DFT results

r²SCAN run on K4ThO4 in C2/m, neutral K vacancy (5-fold site), 27-atom cell finished: calculated widest gap near the Fermi level = 1.811 eV, calculated gap between filled and empty levels = 0.055 eV
TM run on V2Mo2Al3 in R-3m, neutral Mo vacancy, 28-atom cell, from the pure elements (remark: doubtful: it includes the strain energy of another functional's geometry) finished: formation energy = 2.16 eV
PET-MAD-S 1.6 (machine-learned potential) run on Ti4AgAl5 in P4/mmm finished: shear modulus (Hill average) = 57.55 GPa, Young's modulus (Hill average) = 146.4 GPa, elastic constant C11 = 202.8 GPa, elastic constant C12 = 34.92 GPa, elastic constant C13 = 83.13 GPa, elastic constant C33 = 156.3 GPa
r2SCAN+rVV10 run on CaCoSi in P4/nmm, Rh substituting for Co, 1 in 8 finished: substitution energy = -1.06 eV
HSE06 run on SrZrPI in R3m, (11-20) surface, 4.0 Å film finished: calculated smallest direct gap = 0.399 eV
PBEsol run on trigonal MgCd2STe2 in P3m1, (11-20) facet, 11.0 Å film finished: electron affinity = 4.05 eV
HSE06 run on rhombohedral MgLaPt4Al2 in R-3m, neutral interstitial platinum (Pt(i)), 32-atom cell, from the pure elements (remark: doubtful: it includes the strain energy of another functional's geometry) finished: formation energy = 0.29 eV
HSE06+D3 run on Sr2SeBr2 in R-3m, sheet, 2 layers finished: calculated band gap = 4.46 eV
MACE-MPA-0 (machine-learned potential) run on CaNiSiGe2 in I4mm finished: bulk modulus = 79 GPa
PBEsol run on In2Al in C2/c, (001) surface, 11.1 Å film finished: surface energy = 0.60 J/m²
r²SCAN run on trigonal Rb3NaW2O8 in P-3m1, oxygen-site arsenic (AsO) (2-fold site), 1 in 16 (remark: doubtful: the cell's symmetry or starting geometry may have kept it from a lower structure) finished: substitution energy = 5.44 eV
LDA run on trigonal SrMgCu2Si2 in P-3m1, magnesium-site silver (AgMg), 1 in 4 finished: substitution energy = 0.75 eV
r²SCAN run on rhombohedral CaIrO3 (calcium iridate) in R-3, (0001) facet, 9.7 Å film finished: ionization potential = 4.97 eV
PBEsol run on monoclinic SrCaAg in C2/m, (110) facet, 12.1 Å film finished: calculated band gap = 0.00 eV
AM05 run on VRhSb in F-43m, neutral Sb-on-Rh antisite, 24-atom cell, from the pure elements (remark: doubtful: it includes the strain energy of another functional's geometry) finished: formation energy = 4.58 eV
LDA run on CdZnTe2 in R3m, neutral Zn-on-Te antisite (next to 1 Cd and 3 Zn), under -3% of biaxial strain in the (0001) plane ({111} on the underlying cubic axes), 28-atom cell, from the pure elements (remark: doubtful: it includes the strain energy of another functional's geometry) finished: formation energy = 3.61 eV